| Compound | Space group | Case | Method | Remark | Result |
|---|---|---|---|---|---|
| (001)-oriented ferroelectric Hf$_{0.5}$Zr$_{0.5}$O$_2$ film (Pca2_1) sandwiched between short-circuited TaN(001) electrodes | - | 8 cation planes thick, ordered alloy, rock-salt TaN strained to fit the film, abrupt single-domain model, polarization counted from cubic fluorite, planes counted from the interface that the polarization points away from | r2SCAN+rVV10 | not checked against measurements; the electrode is strained by up to 6.9% | mean cation Bader charge in cation plane 1 2.62 e; mean cation Bader charge in cation plane 2 2.66 e; mean cation Bader charge in cation plane 3 2.67 e; mean cation Bader charge in cation plane 4 2.67 e; mean cation Bader charge in cation plane 5 2.67 e; mean cation Bader charge in cation plane 6 2.67 e |
| the aqueous cleavage of the Si-Si bond of Si(BH3⁻)(SiH3)(OH)-SiH3 (a cluster model of silicon with boron) by HF2⁻ | - | 3 further explicit waters, etchant at 1 mol/L, direct path with no adduct | LC-ωPBE-D3(BJ)/SMD//B3LYP-D4 | this method missed its lab check; the change with temperature is unreliable; continuum solvation is poor at so high a charge | log10 of the Eyring rate per bond in s⁻¹ (80 °C, 1 mol/L of etchant) -4.7 |
| CH3CHCH2 adsorbed on Ir(211) | - | - | detailed balance with unit sticking on rev-vdW-DF2 | this method missed its lab check on binding energies | log10 of the desorption rate constant in s⁻¹ (200 °C) -3.5; log10 of the desorption rate constant in s⁻¹ (300 °C) 0.1; log10 of the desorption rate constant in s⁻¹ (400 °C) 2.6 |
| the gas-phase reaction Ru(EtCp)(dmpd) + H2O → Ru(EtCp)(OH) + Hdmpd | - | dmpd: 2,4-dimethylpentadienyl | transition-state theory on r2SCAN-D4//PBE0-D3(BJ) | not checked against measurements; the saddle lies below the separated products; the barrier from the reactants' complex may be much higher | log10 of the rate per molecule in s⁻¹ under 100 Pa of the co-reactant (200 °C) -8.9; log10 of the rate per molecule in s⁻¹ under 100 Pa of the co-reactant (300 °C) -5.5; log10 of the rate per molecule in s⁻¹ under 100 Pa of the co-reactant (400 °C) -3.2 |
| the reaction Ru(CH2CHCHCH2)* + O* → Ru(CH2CHCHCH)* + OH* on Ru(10-15) | - | - | harmonic transition-state theory on RPBE//rev-vdW-DF2 | - | log10 of the forward rate constant in s⁻¹ (200 °C, per site at unit coverages) -4.7; log10 of the forward rate constant in s⁻¹ (300 °C, per site at unit coverages) -1.5; log10 of the forward rate constant in s⁻¹ (400 °C, per site at unit coverages) 0.7; log10 of the backward rate constant in s⁻¹ (300 °C, per site at unit coverages) -0.6 |
| tetragonal MoSi$_2$ (molybdenum disilicide) | No. 139 | Ir incorporated on the Si sublattice | RPBE | not checked against measurements | formation energy relative to that of Ir's most stable site (extreme Mo-rich limit, where a native defect costs no energy) 0.00 eV; formation energy relative to that of Ir's most stable site (extreme Si-rich limit, where a native defect costs no energy) 6.29 eV; formation energy relative to that of Ir's most stable site (chemical potentials midway between their two extremes) 2.27 eV |
| ZrO2 | P42/nmc | interstitial K | HSE06 | a lower state may be missing; the carriers may be the host's own; the host's gap may be too narrow; this method missed its lab check | transition level above valence band (+1/0) 5.08 eV; transition level below conduction band (+1/0) 0.66 eV |
| cubic Al (aluminum) | No. 225 | uniaxial tension along [100] superimposed on a constant hydrostatic pressure of 4 GPa, other stress components relaxed, stress and strain relative to the hydrostatic state | RPBE | - | true tensile stress (at 1% tensile strain) 0.83 GPa; true tensile stress (at 2.5% tensile strain) 2.09 GPa; true tensile stress (at 5% tensile strain) 4.03 GPa; true tensile stress (at 7.5% tensile strain) 5.82 GPa; true tensile stress (at 10% tensile strain) 7.49 GPa; true tensile stress (at 12.5% tensile strain) 8.96 GPa |
| bare (100) face of W | - | one impact of a neutral 8 eV He atom, incident along the normal, on a line that passes 0.46 Å from W at the top and 1.80 Å from W 1.5 Å below the top, slab at 0 K | r2SCAN molecular dynamics | not checked against measurements; one trajectory, not a mean | number of the slab's bonds left broken 0.00 |
| gas-phase ion-pair formation e⁻ + MoO2(OEt) → MoO(OEt)⁺ + O⁻ + e⁻ | - | - | PBE0-D3(BJ)//ωB97X-D3(BJ) | not checked against measurements | thermochemical threshold energy at 0 K 12.38 eV |
| gas-phase electron-impact dissociative ionization e + ReCl$_3$ → ReCl$_2$⁺ + Cl + 2e | - | - | CCSD(T)//ωB97X-D3(BJ) | not checked against measurements | thermochemical threshold energy at 0 K 12.13 eV |
| Zr dopant on the Hf site at the 180° (010) domain wall in orthorhombic Pca2_1 HfO$_2$ | - | with the tetragonal pattern kept and the polar layers in register, at +1% biaxial strain across the polar axis, charge 0, defect at (0, 0, 0) of the non-polar parent's cell, one defect per 53 Å² of wall, wall moving with oxygen staying in its cation tetrahedron | r2SCAN+rVV10 | not checked against measurements | barrier for the wall to step through the defect (easier direction) 0.262 eV; barrier for the wall to step through the defect (harder direction) 0.291 eV; highest overall climb for the wall to pass the defect (easier direction) 0.341 eV; highest overall climb for the wall to pass the defect (harder direction) 0.343 eV; barrier for the same area of wall without the defect 0.315 eV |
| orthorhombic LaRh | No. 63 | geometry optimized at the r²SCAN level, axis convention a < c < b | r2SCAN+SOC | - | mean Fermi velocity 5.25 ×10⁵ m/s |
| Ni–Zn pair (neutral atoms, isolated) | - | different orbitals for different spins, lowest state found | scalar-relativistic r2SCAN | spin-contaminated, so the true ground state's may differ | net number of unpaired spins (1.1 Å apart) 0.00; net number of unpaired spins (1.2 Å apart) 0.00; net number of unpaired spins (1.3 Å apart) 0.00 |
| cubic rocksalt (B1) GaN with calcium and silicon substituting 8.33% and 8.33% of the cations, respectively | - | zero external stress, random alloy modelled by one Ga$_{40}$Ca$_4$Si$_4$N$_{48}$ SQS | r2SCAN+rVV10 | this method missed its lab check | energy relative to the wurtzite phase 711.8 meV per formula unit |
| gas-phase dissociative electron attachment e⁻ + SiCl(OEt) → SiCl⁻ + OEt | - | - | r2SCAN-D4//ωB97X-D3(BJ) | not checked against measurements; a structure keeps a stray imaginary mode | thermochemical threshold energy at 0 K 3.17 eV |
| isolated slab with 5 metal-atom layers built from bulk P21/c HfO$_2$ in the (111) orientation | - | NH substituted for O on both faces, 4 per face per 49 Å² cell | r2SCAN+rVV10 | not checked against measurements | mean bond length of N bound to 4 cations (at the surface) 2.13 Å; mean Bader charge of N bound to 4 cations (at the surface) -1.70 e; mean bond length of NH bound to 3 cations (at the surface) 2.26 Å; mean Bader charge of NH bound to 3 cations (at the surface) -1.26 e; mean bond length of NH2 bound to 2 cations (at the surface) 2.31 Å; mean Bader charge of NH2 bound to 2 cations (at the surface) -0.66 e |
| H interstitial near the amorphous ZrO$_2$/amorphous Al$_2$O$_3$ interface | - | 5.8 Å inside a-ZrO$_2$ from interface 2, coordinated by 1 O (q = +1) or 2 Zr (q = -1) | HISS | one site in one model; a metastable level in HSE06; the glass itself may hold the carrier; the H stays a proton, with its electrons on the stack's own atoms; the same calculation in HSE06 missed its lab check | transition level above valence band of amorphous ZrO2 (+1/0) 5.27 eV |
| gas-phase reaction Si(nPr)(OMe)3 + HF → Si(nPr)F(OMe)2 + MeOH | - | - | PBE0-D3(BJ) | - | magnitude of the transition state's imaginary frequency 420 cm-1; F-H distance in the transition state (breaking bond) 1.294 Å; Si-O distance in the transition state (breaking bond) 1.791 Å; O-H distance in the transition state (forming bond) 1.076 Å; Si-F distance in the transition state (forming bond) 2.046 Å |
| reaction CuCl* → Cu* + Cl* on Al-terminated θ-CuAl2(001) precovered with 15.7 Al per nm² | - | surface cell area 1.46 nm² | harmonic transition-state theory on rev-vdW-DF2 | this method missed its lab check on clean surfaces' barriers; the surface itself rearranges; an adsorbed state may be short-lived | log10 of the backward rate constant in s⁻¹ (300 °C, per site at unit coverages) 8.0 |
| amorphous InGaZnO4 | - | O atom (bonded to 1 Ga and 3 Zn; 3.48 Å from the defect) at an O vacancy holding one H (charge +1; as H on metal; the missing O was bonded to 3 In and 1 Zn; nearest metals Zn at 2.1 Å, In at 2.1 Å, In at 2.6 Å, In at 2.8 Å and Ga at 3.0 Å) | r²SCAN | such values missed their lab check; a learned potential made the glass; the structure isn't a minimum in HSE06 | quadrupole coupling C_Q of ¹⁷O 2.68 MHz; field-gradient asymmetry η 0.52 |
| cubic Mo$_3$Si (trimolybdenum silicide) | No. 223 | Si on the Mo site | RPBE + dilute-defect thermodynamics | not checked against measurements | effective (Arrhenius) formation energy at 300 °C (stoichiometric crystal) 1.71 eV; effective (Arrhenius) formation energy at 300 °C (0.2 at.% excess Mo) 3.42 eV; effective (Arrhenius) formation energy at 300 °C (0.2 at.% excess Si) 0.00 eV |
| ZrO$_2$ (polar orthorhombic, Pca2_1) co-doped with Gd on 6.25% and Ge on 3.12% of cation sites, with charge-compensating vacancies on 1.56% of the O sublattice | - | σ = 0, one Zr$_{29}$Gd$_2$GeO$_{63}$ SQS supercell, coherent polarization reversal with polar/spacer layer exchange | r2SCAN+rVV10 | - | mean travel of the anions relative to the cations 0.492 Å; effective charge of an anion over its travel -1.97 e |
| PdSi | Pnma | Si vacancy | RPBE + dilute-defect thermodynamics | the same calculation in r2SCAN missed its lab check on diffusion in compounds | effective (Arrhenius) formation energy at 300 °C (stoichiometric crystal) 0.74 eV; effective (Arrhenius) formation energy at 300 °C (0.2 at.% excess Pd) 0.00 eV; effective (Arrhenius) formation energy at 300 °C (0.2 at.% excess Si) 1.38 eV |
| bare TiN(100) slab | - | reaction [C2H3O2]* + Mo(NtBu)2(NMe2)2 → NMe2* + [C2H3O2]Mo(NtBu)2(NMe2)* (Mo(NtBu)2(NMe2)2 = bis(tert-butylimido)bis(dimethylamido)molybdenum) at a full inhibitor layer of acetic acid (bound by AcOH → C2H3O2* + ½ H2; 5.6 per nm²), 10 Pa gas pressure, 1.78 nm² cell | transition-state theory on optB88-vdW//r2SCAN+rVV10 | not checked against measurements; from a constrained structure, not a true saddle; with estimated vibrations | log10 of the reaction probability per collision (250 °C) -42.0 |
| amorphous In-Ga-Zn-O (In:Ga:Zn = 2:1:1) | - | In atom (bonded to 4 O at 2.04 to 2.16 Å), defect-free, melt-quenched sample 3 | r²SCAN | such values missed their lab check, which had only other elements; a learned potential made the glass; the sign means little, as η is near 1 | quadrupole coupling C_Q of ¹¹⁵In -260 MHz; field-gradient asymmetry η 0.96 |
| water-solvated [Sn(C$_2$H$_6$O$_7$P$_2$)(OH)$_2$(H$_2$O)$_2$] complex | - | octahedral, singlet, ligand bound by 2 phosphoryl O, protonated at alcohol O and phosphoryl O ×2; ligand, in any protonation state: 1-hydroxyethane-1,1-diphosphonate | B3LYP-D4/C-PCM with no outer waters | - | O-H bond length of the most positive H 0.975 Å; zero-point energy 485.5 kJ/mol; coordination number of Sn 6 |
| amorphous In-Ga-Zn-O (In:Ga:Zn = 5:1:6) | - | In atom (neighbours O at 2.12, 2.15, 2.17 and 2.26 Å; H at 1.85 Å; nearest metal Zn at 3.14 Å; 1.85 Å from the defect) at an O vacancy holding two H (charge 0; as two H on metals; the missing O was bonded to 1 In, 1 Ga and 1 Zn; nearest metals Zn at 1.9 Å, Ga at 1.9 Å, In at 2.3 Å, Zn at 3.4 Å and Zn at 3.5 Å) | HSE06 on r2SCAN geometries | such values missed their lab check, which had only other elements; a learned potential made the glass | quadrupole coupling C_Q of ¹¹⁵In -178 MHz; field-gradient asymmetry η 0.68 |
| bare Mo(110) slab | - | trimethylgallium adsorbed on a full inhibitor layer of (dimethylamino)trimethylsilane (bound by SiMe3(NMe2) → SiC5H14N* + ½ H2; 2.0 per nm²), less one molecule per cell,, 10 Pa gas pressure, 1.54 nm² cell | transition-state theory on r2SCAN+rVV10 | not checked against measurements; with estimated vibrations | log10 of the equilibrium fractional coverage by the intact molecule, ignoring reactions (250 °C) 0.0 |
| gaseous Al(SiH3)Cl2 | - | name: dichloro(silyl)aluminium | PBE0-D3(BJ)//ωB97X-D3(BJ) | not checked against measurements | vertical ionization energy 10.23 eV; adiabatic ionization energy 9.36 eV; vertical electron affinity 0.42 eV; adiabatic electron affinity 1.31 eV; anion vertical detachment energy 2.25 eV |
| SiHCl$_3$ adsorbate on the clean (111) surface of nickel | - | intact molecule, surface coverage 1.20 nm^-2 | rev-vdW-DF2 | the same calculation in r2SCAN+rVV10 missed its lab check; at best metastable, as a reacted form is lower in r2SCAN+rVV10 | adsorption energy (negative if bound) -0.43 eV |
| ion-pair production in the gas phase (e + AlCl2(AsH3) → AlCl(AsH3)⁺ + Cl⁻ + e) | - | - | PBE0-D3(BJ)//ωB97X-D3(BJ) | not checked against measurements | thermochemical threshold energy at 0 K 7.48 eV |